crystal	system	theory	remark	conversion reaction energy [eV]
bare CoO(100)	reaction Co* + MoF6(g) → [1 Mo in Co's place, with 4 F adsorbed]* + CoF2(g) at a top Co atom (originally bonded to 5 O), 1.42 nm² cell	HSE06-D3(BJ)//r2SCAN+rVV10	not checked against measurements; the new atom lies far from the old one's site	-1.15
bare (111) facet of bixbyite-structured Y2O3	reaction Y* + TiF4(g) → [1 Ti in Y's place, with 1 F adsorbed]* + YF3(g) at a top Y atom (originally bonded to 5 O), surface unit cell of 1.94 nm²	r2SCAN+rVV10	not checked against measurements	-0.49
amorphous SiO2 with 1.4 free OH per nm²	reaction Si* + 2 BF3(g) → [2 B in Si's place, with 2 F adsorbed]* + SiF4(g) at a top Si atom (originally bonded to 4 O), 1.45 nm² cell	HSE06-D3(BJ)//r2SCAN+rVV10	not checked against measurements; a state may be metastable; one patch of a glass that a learned potential made; the site is in a strained three-membered ring; the surface is metastable, as it has a lower form	-2.37
bare hexagonal La2O3(0001)	reaction La* + HfCl4(g) → [1 Hf in La's place, with 1 Cl adsorbed]* + LaCl3(g) at a top La atom (originally bonded to 6 O), 1.20 nm² cell	RPBE//r2SCAN+rVV10	not checked against measurements	-0.47
m-ZrO2(-111), clean surface	reaction Zr* + 2 Al(C2H5)3(g) → [2 Al in Zr's place, with 2 C2H5 adsorbed]* + Zr(C2H5)4(g) at a top Zr atom (originally bonded to 6 O), surface unit cell of 1.33 nm²	RPBE//r2SCAN+rVV10	not checked against measurements; a state may be metastable	0.91
bare rutile-phase TiO2(110) slab	reaction Ti* + 2 GaCl3(g) → [2 Ga in Ti's place, with 2 Cl adsorbed]* + TiCl4(g) at a top Ti atom (originally bonded to 5 O), surface unit cell of 1.15 nm²	r2SCAN+rVV10	not checked against measurements; sensitive to the slab's thickness; the new atom lies far from the old one's site	-1.28
CaO(100) at zero adsorbate coverage	reaction Ca* + ZrCl4(g) → [1 Zr in Ca's place, with 2 Cl adsorbed]* + CaCl2(g) at a top Ca atom (originally bonded to 5 O), surface unit cell of 1.37 nm²	RPBE//r2SCAN+rVV10	not checked against measurements	-1.85